* Cu2Al3 (P-3m1), (10-10) surface, 14.4 Å film: PBE+D3(BJ) (remark: doubtful: it includes the strain energy of another functional's geometry) surface energy per unit area 1.92 J m-2
* orthorhombic ordered W₀.₂₅Mo₀.₇₅ (No. 65), (010) surface plane, 8.9 Å film: WC (remark: doubtful: it includes the strain energy of another functional's geometry) surface energy per unit area 3.29 J m-2
* rhombohedral MgNiO₂ (No. 166), (11-20) surface plane, 6.0 Å film: PBE surface energy per unit area 1.82 J m-2
* InSc2N3 (Immm), (010) surface, 9.1 Å film: WC (remark: doubtful: it includes the strain energy of another functional's geometry) surface energy per unit area 1.10 J m-2